1. TiSi3C4 in P3m1: LDA formation energy from the elements -0.16 eV per atom
2. In<sub>2</sub>SnTe in I-42d: SevenNet-0 (machine-learned potential) formation energy from the elements -0.16 eV per atom
3. RbLuTe<sub>2</sub> in R-3m: AM05 lowest optical phonon frequency at Γ (imaginary shown as negative) 62.82 cm^-1
4. MgPd<sub>5</sub> in Cmmm: PBEsol lowest optical phonon frequency at Γ (imaginary shown as negative) 125.8 cm^-1